Simulation summary

When a (11$\bar{2}$0) slab of BaMg$_{6}$Ag$_{4}$ in No. 187 (terminated by Mg$_{2}$Ag over BaMg$_{2}$Ag$_{2}$) is calculated with r²SCAN, the surface formation energy is 0.74 J/m2. We ran r2SCAN with HSE06 band edges on a native Ag interstitial in AgBi$_{3}$O$_{2}$(PO$_{4}$)$_{2}$ in No. 1 and found that its (0/1+) charge transition level above the VBM is 2.44 eV, its (0/1+) charge transition level below the CBM is 1.28 eV, its (1-/0) charge transition level above the VBM is 2.49 eV and its (1-/0) charge transition level below the CBM is 1.23 eV. When the random-alloy phase of GaN$_{0.978}$Sb$_{0.022}$ in No. 216 is calculated with r²SCAN, the formation energy is -0.58 eV/atom. When a self-localized hole in C$_{19}$H$_{9}$F$_{6}$O$_{3}$P in No. 167 is calculated with r2SCAN+rVV10 (remark: no self-trapped carrier was found), the energy gain upon self-trapping is 0.00 eV.